Calculations on ZrO₂ (polar orthorhombic, No. 29) doped with Sc and Ta on 6.25% and 6.25% of the cation sites respectively (stress-free, one quasi-random Zr28Sc2Ta2O64 cell, single domain, axis 1 the long one and 3 along the polarization as counted from fluorite) with r2SCAN (remark: not checked against measurements) yield a C44 of 85 GPa, a C55 of 82 GPa and a C66 of 120 GPa. With PBEsol, we obtain for polar orthorhombic (Pca21) Hf₀.₅Zr₀.₅O₂ with Te on 3.12% of the cation sites (stress-free, one quasi-random Zr16Hf15TeO64 cell, single domain, axis 1 the long one and 3 along the polarization as counted from fluorite) (remark: not checked against measurements) a C44 of 86 GPa, a C55 of 88 GPa and a C66 of 123 GPa. Calculations on Pca2₁ ZrO₂ with 12.5% La on cation sites, compensated by vacancies on 3.12% of O sites (stress-free, one quasi-random Zr28La4O62 cell, single domain, axis 1 the long one and 3 along the polarization as counted from fluorite) with PBEsol (remark: not checked against measurements; the polar phase is strongly distorted) yield a C44 of 63 GPa, a C55 of 55 GPa and a C66 of 73 GPa. Calculations on polar orthorhombic (Pca21) ZrO2 with Nb on 6.25% of the cation sites and N on 3.12% of the anion sites (stress-free, one quasi-random Zr30Nb2O62N2 cell, single domain, axis 1 the long one and 3 along the polarization as counted from fluorite) with PBEsol (remark: not checked against measurements) yield a C44 of 81 GPa, a C55 of 83 GPa and a C66 of 118 GPa. Calculations on polar orthorhombic (Pca21) ZrO₂ with Sn on 3.12% of the cation sites (stress-free, one quasi-random Zr31SnO64 cell, single domain, axis 1 the long one and 3 along the polarization as counted from fluorite) with r2SCAN (remark: not checked against measurements) yield a C44 of 86 GPa, a C55 of 79 GPa and a C66 of 119 GPa. Calculations on Pca2_1 ZrO₂ with 12.5 cat.% Y filling consecutive cation layers one by one along the a axis and compensating V_O on 3.12% of O sites (stress-free, Zr28Y4O62 cell, single domain, axis 1 the long one and 3 along the polarization as counted from fluorite) with r2SCAN+rVV10 (remark: not checked against measurements; the polar phase is strongly distorted) yield a C44 of 63 GPa, a C55 of 62 GPa and a C66 of 88 GPa. Calculations on Hf₀.₅Zr₀.₅O₂ (polar orthorhombic, No. 29) doped with Sc and Ta on 3.12% and 3.12% of the cation sites respectively (stress-free, one quasi-random Hf15Zr15ScTaO64 cell, single domain, axis 1 the long one and 3 along the polarization as counted from fluorite) with LDA (remark: not checked against measurements) yield a C44 of 91 GPa, a C55 of 97 GPa and a C66 of 137 GPa. With PBEsol, we obtain for 12.5% Ge-substituted polar orthorhombic ZrO₂ (Pca21) with layer-by-layer dopant filling of adjacent cation planes normal to a (stress-free, Zr28Ge4O64 cell, single domain, axis 1 the long one and 3 along the polarization as counted from fluorite) (remark: not checked against measurements) a C44 of 81 GPa, a C55 of 67 GPa and a C66 of 104 GPa. Calculations on Pca2₁ Hf₀.₅Zr₀.₅O₂ with 3.12% Co on cation sites, compensated by vacancies on 1.56% of O sites (stress-free, one quasi-random Zr16Hf15CoO63 cell, single domain, axis 1 the long one and 3 along the polarization as counted from fluorite) with HSE06 (remark: not checked against measurements) yield a C44 of 87 GPa, a C55 of 78 GPa and a C66 of 117 GPa. Calculations on Pca2₁ ZrO₂ with 6.25% Ga on cation sites, compensated by vacancies on 1.56% of O sites ((111) film at -1% biaxial strain, one quasi-random Zr30Ga2O63 cell, single domain, axis 1 the long one and 3 along the polarization as counted from fluorite) with r2SCAN+rVV10 (remark: not checked against measurements; the polar phase is strongly distorted) yield a C44 of 54 GPa, a C55 of 51 GPa and a C66 of 69 GPa. With r2SCAN+rVV10, we obtain for Pca2₁ HfO₂ with 3.12% Ba on cation sites, compensated by vacancies on 1.56% of O sites ((111) film at -1% biaxial strain, one quasi-random Hf31BaO63 cell, single domain, axis 1 the long one and 3 along the polarization as counted from fluorite) (remark: not checked against measurements) a C44 of 97 GPa, a C55 of 98 GPa and a C66 of 133 GPa. With r2SCAN+rVV10, we obtain for polar orthorhombic (Pca21) ZrO₂ with La on 6.25% of the cation sites and F on 3.12% of the anion sites (stress-free, one quasi-random Zr30La2O62F2 cell, single domain, axis 1 the long one and 3 along the polarization as counted from fluorite) (remark: not checked against measurements) a C44 of 81 GPa, a C55 of 77 GPa and a C66 of 111 GPa. Calculations on Pca2₁ Hf₀.₅Zr₀.₅O₂ with 6.25% Mg on cation sites, compensated by vacancies on 3.12% of O sites ((111) film at +2% biaxial strain, one quasi-random Hf15Zr15Mg2O62 cell, single domain, axis 1 the long one and 3 along the polarization as counted from fluorite) with PBEsol (remark: not checked against measurements) yield a C44 of 64 GPa, a C55 of 57 GPa and a C66 of 84 GPa. With r2SCAN, we obtain for polar orthorhombic (Pca21) HfO₂ with Ce on 6.25% of the cation sites ((001) film at -3% biaxial strain, one quasi-random Hf30Ce2O64 cell, single domain, axis 1 the long one and 3 along the polarization as counted from fluorite) (remark: not checked against measurements) a C44 of 100 GPa, a C55 of 105 GPa and a C66 of 156 GPa. Calculations on Pca2₁ HfO₂ with 3.12% Ca on cation sites, compensated by vacancies on 1.56% of O sites ((001) film at -1% biaxial strain, one quasi-random Hf31CaO63 cell, single domain, axis 1 the long one and 3 along the polarization as counted from fluorite) with PBEsol (remark: not checked against measurements) yield a C44 of 88 GPa, a C55 of 90 GPa and a C66 of 129 GPa. Calculations on polar orthorhombic (Pca21) Hf0.5Zr0.5O2 with Cd on 9.38% of the cation sites and compensating vacancies on 4.69% of the O sites (stress-free, one quasi-random Zr15Hf14Cd3O61 cell, single domain, axis 1 the long one and 3 along the polarization as counted from fluorite) with HSE06 (remark: not checked against measurements; the polar phase is strongly distorted; a more distorted form of the stress-free polar phase is lower) yield a C44 of 61 GPa, a C55 of 39 GPa and a C66 of 68 GPa.